1. orthorhombic SnNa2K3P3 in Cmce, #64, vacancy on the Na sublattice, 8d site (0.08, 0, 0): r2SCAN+rVV10 with HSE06 band edges (remark: further charges may be stable) (0/-) CTL above the VBM 0.60 eV, (0/-) CTL below the CBM 1.23 eV
2. monoclinic CoNiTe4 in P2/m, #10: r2SCAN+rVV10 electronic density of states N(EF) with SO coupling 0.32 per eV per atom
3. orthorhombic TaBiO4 in Pnna, #52, vacancy on the Ta sublattice: r2SCAN with HSE06 band edges (3-/5-) CTL above the VBM 2.37 eV, (3-/5-) CTL below the CBM 2.08 eV
4. orthorhombic MoWS4 in Cmm2, #35, antisite S on the Mo sublattice: DFT-HSE06 (0/-) CTL above the VBM 0.78 eV, (0/-) CTL below the CBM 0.75 eV, (-/2-) CTL above the VBM 1.35 eV, (-/2-) CTL below the CBM 0.18 eV
5. MoO0.744S1.256 in R3m, #160, randomly substituted solid solution: r2SCAN+rVV10 mean separation between nearest-neighbor molybdenum and sulfur atoms 2.39 Å, mean separation between nearest-neighbor molybdenum and oxygen atoms 2.05 Å
6. 2H-MoS2 in P63/mmc, O on S's site next to a vacancy of Mo: DFT-HSE06 (remark: shallow levels aren't counted) most positive stable charge state 0 e, q_min (most negative stable charge) -2 e
7. Ba2BiSbO6 in R-3, (11-20) surface, ending in half a plane of O over O, from the bulk band edges: DFT-r2SCAN valence band maximum below the vacuum level 5.17 eV
8. tetragonal RhNiAs(111) slab in P4/nmm, #129, As termination above Rh: DFT-r2SCAN E_surf 1.38 J/m²